compound	symmetry	system	experiment	theory	remark	result
trigonal AsBiCd	P3m1, no. 156	-	-	rev-vdW-DF2	-	theoretical band gap 0.00 eV
orthorhombic Ni₂PdS₄	Cmmm, no. 65	at 3 gigapascals	-	DFT-PBEsol	-	density of states N(E) averaged over approximately E_F ± 0.2 eV 0.572 states/eV per atom
strontiofluorite (F₂Sr)	-	CaF2-type starting structure	refractive index = 1.442 (C1, at 589 nm)	HSE06+BSE	-	lowest direct exciton binding energy 1.357 eV; lowest bright exciton energy 7.786 eV; BSE refractive index at 589 nm 1.567
Fe2P-type GePd₂	-	under biaxial strain of -3% in the (0001) plane	-	DFT-PBEsol	-	lowest zone-center optical phonon frequency (negative if imaginary) 63.69 cm^-1
trigonal AlGeO₃	P3̄1m, no. 162	-	-	DFT-PBEsol	-	E_form -2.32 eV per atom
tetragonal MoNNb	P4/nmm, no. 129	under biaxial strain of -1% in the (001) plane	-	DFT-HSE06	-	lowest zone-center optical phonon frequency (negative if imaginary) 150.5 cm^-1
monoclinic CdHg₃STe₄Zn	Cm, no. 8	-	-	DFT-HSE06	-	reciprocal of the direction-averaged inverse hole effective mass 0.117 m0; energy relative to the composition-weighted average of Cd₂Hg₃STe₄ and Zn₂Hg₃STe₄ in their Cm forms 1.736 meV atom⁻¹
orthorhombic Al₂BGaSb₄	Amm2, no. 38	-	-	AK13	doubtful: the gap is so narrow that the bands may be inverted	electron effective mass 0.09 m0
YZrB4	P6/mmm	-	-	DFT-PBEsol	-	lowest zone-center optical phonon frequency (negative if imaginary) 196.6 cm^-1; phonon-limited basal-plane resistivity at 300 K 7.550 micro-ohm cm; λ 0.259; electronic mean free path ℓ at 300 K 16.33 nm
tetragonal AuIn₅La	P4/mmm, no. 123	-	-	SevenNet-l3i5 (machine-learned potential)	-	Voigt–Reuss–Hill shear modulus 10.50 GPa; Hill Young's modulus E_H 29.71 GPa; elastic modulus C11 72.20 GPa; elastic modulus C12 49.71 GPa; elastic modulus C13 51.86 GPa; elastic modulus C33 70.21 GPa
trigonal C₃HfNbTa	P3m1, no. 156	under biaxial strain of +1.2% in the (112̄0) plane	-	TPSS	-	density of states N(E) averaged over approximately E_F ± 0.2 eV 0.292 states/eV per atom
tetragonal CuTiW	P4/nmm, no. 129	-	-	PET-MAD-S 1.6 (machine-learned potential)	-	bulk modulus B_0 169 GPa